DFT results

| crystal | symmetry | case | method | result | experiment |
|---|---|---|---|---|---|
| InCu | P63/mmc | at 5 GPa | PET-MAD-S 1.6 (machine-learned potential) | lowest Γ-point phonon frequency excluding acoustic modes (imaginary reported as negative) 112.7 cm⁻¹ | - |
| MoSi2-type Zr2Pd | - | +3% [110]/[001] shear strain | EAM (force field) | lowest Γ-point phonon frequency excluding acoustic modes (imaginary reported as negative) 139.7 cm⁻¹ | - |
| Pd1 Sb3 Ta2 | #115 | - | r2SCAN meta-GGA | lowest Γ-point phonon frequency excluding acoustic modes (imaginary reported as negative) 75.65 cm⁻¹ | - |
| Ag1 Ni7 | #123 | in the AgCu7 lattice | r2SCAN meta-GGA | lowest Γ-point phonon frequency excluding acoustic modes (imaginary reported as negative) 66.78 cm⁻¹ | - |
| In4 Sc3 Si2 | #189 | - | PET-MAD-S 1.6 (machine-learned potential) | lowest Γ-point phonon frequency excluding acoustic modes (imaginary reported as negative) 54.64 cm⁻¹ | - |
| Ca3 O6 W1 | #12 | - | r2SCAN meta-GGA | lowest Γ-point phonon frequency excluding acoustic modes (imaginary reported as negative) 14.35 cm⁻¹; mean electronic dielectric constant ε_∞ 4.033; n_avg (long-wavelength limit, mean over directions) 2.008 | - |
| ordered AgScS1.5Se0.5 | #5 | biaxial ε_∥ = +2%, (001) plane | DFT (PBEsol) | lowest Γ-point phonon frequency excluding acoustic modes (imaginary reported as negative) 20.46 cm⁻¹; mean electronic dielectric constant ε_∞ 7.188; n_avg (long-wavelength limit, mean over directions) 2.681 | - |
| Cu2 V1 | #71 | - | r2SCAN meta-GGA | lowest Γ-point phonon frequency excluding acoustic modes (imaginary reported as negative) 130.1 cm⁻¹ | - |
| SrFe2SiP | I4mm | - | r2SCAN meta-GGA | lowest Γ-point phonon frequency excluding acoustic modes (imaginary reported as negative) 142.0 cm⁻¹ | - |
| Ga2 In1 Se1 Te2 | #8 | biaxial ε_∥ = -3%, (001) plane | rVV10 | lowest Γ-point phonon frequency excluding acoustic modes (imaginary reported as negative) 32.48 cm⁻¹ | - |
| Al3 As4 Ga1 In2 P2 | #8 | at 2 gigapascals | r2SCAN meta-GGA | lowest Γ-point phonon frequency excluding acoustic modes (imaginary reported as negative) 38.86 cm⁻¹ | - |
| CaMgPO4F | C2/c | - | r²SCAN+D4 | lowest Γ-point phonon frequency excluding acoustic modes (imaginary reported as negative) 41.23 cm⁻¹; mean electronic dielectric constant ε_∞ 2.630; n_avg (long-wavelength limit, mean over directions) 1.622 | refractive index 1.594 (isokite, at 589 nm, monoclinic) |